At the r²SCAN with HSE06 band edges level, a substitutional tungsten impurity at the antimony site in double perovskite Ba<sub>2</sub>YSbO<sub>6</sub> (remark: further charges may be stable) shows an E(+1/0) - E<sub>VBM</sub> of 4.09 eV and an E<sub>CBM</sub> - E(+1/0) of 1.63 eV. At the hybrid DFT (HSE06) level, hydrogen at an interstitial site in CuGa<sub>2</sub>AsS<sub>2</sub> (I-4m2) (remark: further charges may be stable) shows an E(+1/-1) - E<sub>VBM</sub> of 1.06 eV and an E<sub>CBM</sub> - E(+1/-1) of 0.10 eV. At the r²SCAN with HSE06 band edges level, a substitutional nitrogen impurity at the oxygen site in gurimite (barium orthovanadate) (6c lattice site at (0, 0, 0.33) in reduced coordinates) shows an E(+1/-1) - E<sub>VBM</sub> of 2.36 eV and an E<sub>CBM</sub> - E(+1/-1) of 3.02 eV. According to r²SCAN with HSE06 band edges, a lanthanum-on-tungsten antisite defect in triclinic La<sub>2</sub>W<sub>2</sub>O<sub>9</sub> (site multiplicity 2, Wyckoff letter i, coordinates 0.34, 0.35, 0.8) has an E(+3/+2) - E<sub>VBM</sub> of 0.63 eV. According to hybrid DFT (HSE06), an aluminum vacancy in luzonite Ga<sub>3</sub>AlAs<sub>4</sub> has an E(+3/+1) - E<sub>VBM</sub> of 0.37 eV and an E<sub>CBM</sub> - E(+3/+1) of 1.29 eV. According to hybrid DFT (HSE06), a selenium vacancy in Tl<sub>2</sub>HfSe<sub>3</sub> (P2<sub>1</sub>/m) (atomic position 2e: 0.13, 0.25, 0.69) (remark: further charges may be stable) has an E(+2/+1) - E<sub>VBM</sub> of 0.53 eV, an E<sub>CBM</sub> - E(+2/+1) of 0.49 eV, an E(+1/0) - E<sub>VBM</sub> of 0.73 eV and an E<sub>CBM</sub> - E(+1/0) of 0.30 eV. According to hybrid DFT (HSE06), Mg on Al's site next to N on O's site in rhombohedral LaAlO3 (R-3c) (remark: Mg_Al–N_O(+1) is lower with its parts further apart) has an E(+2/+1) - E<sub>VBM</sub> of 1.58 eV, an E<sub>CBM</sub> - E(+2/+1) of 3.89 eV, an E(+1/-1) - E<sub>VBM</sub> of 1.61 eV and an E<sub>CBM</sub> - E(+1/-1) of 3.86 eV. At the hybrid DFT (HSE06) level, iron at an interstitial site in B-ditantalum pentoxide (remark: further charges may be stable) shows an E(+4/+3) - E<sub>VBM</sub> of 0.26 eV, an E(+3/+2) - E<sub>VBM</sub> of 2.53 eV, an E<sub>CBM</sub> - E(+3/+2) of 2.17 eV, an E(+2/+1) - E<sub>VBM</sub> of 4.04 eV and an E<sub>CBM</sub> - E(+2/+1) of 0.66 eV. At the r²SCAN with HSE06 band edges level, Ni on Ag's site in BaAgSF (P4/nmm) (remark: further charges may be stable) shows an E(+2/+1) - E<sub>VBM</sub> of 0.20 eV. According to DFT (r2SCAN), bismuth at a substitutional site neighboring platinum at a substitutional site in elemental silicon has an E(0/-1) - E<sub>VBM</sub> of 0.66 eV. According to DFT (r2SCAN), carbon at an interstitial site in TeO<sub>2</sub> glass (mean value for the sites sampled) (remark: the same calculation in HSE06 failed its lab check; a learned potential made the glass) has an E(+4/+3) - E<sub>VBM</sub> of 1.78 eV, an E(+3/+2) - E<sub>VBM</sub> of 0.94 eV, an E(+4/+2) - E<sub>VBM</sub> of 1.36 eV and an E(+2/0) - E<sub>VBM</sub> of 1.75 eV. At the r²SCAN with HSE06 band edges level, a native nitrogen interstitial in rock-salt scandium(III) nitride (Fm-3m) shows an E(0/-1) - E<sub>VBM</sub> of 0.53 eV and an E<sub>CBM</sub> - E(0/-1) of 0.39 eV. At the r²SCAN+rVV10 with HSE06 band edges level, Al vacancy in Al4Sb3As (P-43m) shows an E(-1/-2) - E<sub>VBM</sub> of 0.82 eV, an E<sub>CBM</sub> - E(-1/-2) of 0.60 eV, an E(-2/-3) - E<sub>VBM</sub> of 1.26 eV and an E<sub>CBM</sub> - E(-2/-3) of 0.15 eV. At the r²SCAN with HSE06 band edges level, W on Ta's site in ZnTa2O6 (P42/mnm) shows an E(+1/0) - E<sub>VBM</sub> of 3.37 eV, an E<sub>CBM</sub> - E(+1/0) of 1.10 eV, an E(0/-1) - E<sub>VBM</sub> of 3.61 eV, an E<sub>CBM</sub> - E(0/-1) of 0.86 eV, an E(-1/-2) - E<sub>VBM</sub> of 3.93 eV and an E<sub>CBM</sub> - E(-1/-2) of 0.54 eV. According to r²SCAN with HSE06 band edges, Nb on Zr's site in BaZrN2 (P4/nmm) (remark: further charges may be stable) has an E(+1/0) - E<sub>VBM</sub> of 2.06 eV and an E<sub>CBM</sub> - E(+1/0) of 0.00 eV. At the hybrid DFT (HSE06) level, Si vacancy in Ag10Si3S11 (P-1) shows an E(0/-2) - E<sub>VBM</sub> of 0.94 eV, an E<sub>CBM</sub> - E(0/-2) of 1.07 eV, an E(-2/-3) - E<sub>VBM</sub> of 1.24 eV and an E<sub>CBM</sub> - E(-2/-3) of 0.77 eV. At the hybrid DFT (HSE06) level, interstitial Cu in amorphous Al3O3N (mean over sites) (remark: this method failed its lab check in oxides; a learned potential made the glass) shows an E(+1/-1) - E<sub>VBM</sub> of 3.73 eV and an E<sub>CBM</sub> - E(+1/-1) of 0.84 eV. According to hybrid DFT (HSE06), a substitutional oxygen impurity at the antimony site in Y<sub>3</sub>Au<sub>3</sub>Sb<sub>4</sub> (I-43d) has an E(-2/-3) - E<sub>VBM</sub> of 0.91 eV and an E<sub>CBM</sub> - E(-2/-3) of 0.06 eV. At the r²SCAN with HSE06 band edges level, silicon at an interstitial site in anatase titanium(IV) oxide (I4<sub>1</sub>/amd) (remark: further charges may be stable) shows an E(+1/0) - E<sub>VBM</sub> of 3.63 eV and an E<sub>CBM</sub> - E(+1/0) of 0.00 eV. At the r²SCAN with HSE06 band edges level, a substitutional lanthanum impurity at the barium site in BaZn<sub>2</sub>O<sub>3</sub> (Immm) (remark: further charges may be stable) shows an E(+1/0) - E<sub>VBM</sub> of 3.14 eV and an E<sub>CBM</sub> - E(+1/0) of 0.01 eV. According to hybrid DFT (HSE06), a silver vacancy in Ag<sub>2</sub>CdSnSeS<sub>3</sub> (Cm) has an E(0/-1) - E<sub>VBM</sub> of 0.06 eV and an E<sub>CBM</sub> - E(0/-1) of 1.06 eV. According to r²SCAN with HSE06 band edges, a substitutional hafnium impurity at the aluminum site in alpha-aluminum(III) oxide has an E(+1/0) - E<sub>VBM</sub> of 6.82 eV, an E<sub>CBM</sub> - E(+1/0) of 1.28 eV, an E(0/-1) - E<sub>VBM</sub> of 7.61 eV, an E<sub>CBM</sub> - E(0/-1) of 0.49 eV, an E(-1/-2) - E<sub>VBM</sub> of 8.06 eV and an E<sub>CBM</sub> - E(-1/-2) of 0.03 eV. According to hybrid DFT (HSE06), a native indium interstitial in BiInTe<sub>2</sub> (R3m) (remark: further charges may be stable; The perfect crystal gains by a distortion that a defect or a carrier set off in another calculation, so it is probably unstable at 0 K, and these numbers are for the undistorted form) has an E(+1/-1) - E<sub>VBM</sub> of 0.09 eV and an E<sub>CBM</sub> - E(+1/-1) of 0.06 eV. At the hybrid DFT (HSE06) level, a substitutional zirconium impurity at the dysprosium site in TlDySe<sub>2</sub> (R-3m) (remark: 4f levels left out) shows an E(+1/0) - E<sub>VBM</sub> of 1.02 eV, an E<sub>CBM</sub> - E(+1/0) of 0.68 eV, an E(0/-1) - E<sub>VBM</sub> of 1.52 eV and an E<sub>CBM</sub> - E(0/-1) of 0.18 eV. At the r²SCAN with HSE06 band edges level, interstitial F in BaSr3F8 (Pm-3m) shows an E(+1/0) - E<sub>VBM</sub> of 0.39 eV. According to hybrid DFT (HSE06), a substitutional chromium impurity at the aluminum site in Zr<sub>2</sub>Al<sub>2</sub>O<sub>7</sub> glass (mean value for the sites sampled) (remark: this method failed its lab check; a learned potential made the glass) has an E(+2/+1) - E<sub>VBM</sub> of 0.98 eV, an E<sub>CBM</sub> - E(+2/+1) of 4.30 eV, an E(+1/0) - E<sub>VBM</sub> of 1.59 eV, an E<sub>CBM</sub> - E(+1/0) of 3.68 eV, an E(0/-1) - E<sub>VBM</sub> of 3.68 eV and an E<sub>CBM</sub> - E(0/-1) of 1.59 eV. At the r²SCAN+rVV10 with HSE06 band edges level, a substitutional chlorine impurity at the oxygen site in Ba<sub>2</sub>OTe (P4/nmm) (remark: further charges may be stable) shows an E(+1/0) - E<sub>VBM</sub> of 2.58 eV and an E<sub>CBM</sub> - E(+1/0) of 0.02 eV. At the hybrid DFT (HSE06) level, a tin-on-germanium antisite defect in Ag<sub>2</sub>SnGeS<sub>4</sub> (Pmn2<sub>1</sub>) shows an E(0/-2) - E<sub>VBM</sub> of 1.89 eV and an E<sub>CBM</sub> - E(0/-2) of 0.30 eV. At the hybrid DFT (HSE06) level, an aluminum vacancy in Ag<sub>3</sub>InAl<sub>2</sub>Se<sub>6</sub> (I-4) (2d site at (0, 0.5, 0.75)) shows an E(0/-1) - E<sub>VBM</sub> of 0.68 eV and an E<sub>CBM</sub> - E(0/-1) of 1.13 eV. At the r²SCAN with HSE06 band edges level, a substitutional tungsten impurity at the tantalum site in double perovskite Sr<sub>2</sub>ScTaO<sub>6</sub> (P2<sub>1</sub>/c) (remark: further charges may be stable) shows an E(+1/0) - E<sub>VBM</sub> of 4.06 eV, an E<sub>CBM</sub> - E(+1/0) of 1.04 eV, an E(0/-1) - E<sub>VBM</sub> of 4.42 eV, an E<sub>CBM</sub> - E(0/-1) of 0.68 eV, an E(-1/-2) - E<sub>VBM</sub> of 4.79 eV and an E<sub>CBM</sub> - E(-1/-2) of 0.31 eV. According to hybrid DFT (HSE06), F on Se's site in CoPSe (Pbca) (remark: further charges may be stable) has an E(+1/0) - E<sub>VBM</sub> of 0.38 eV and an E<sub>CBM</sub> - E(+1/0) of 1.09 eV. According to r²SCAN with HSE06 band edges, Si on N's site in spinel Sn3N4 (Fd-3m) (remark: further charges may be stable) has an E(+1/0) - E<sub>VBM</sub> of 1.63 eV.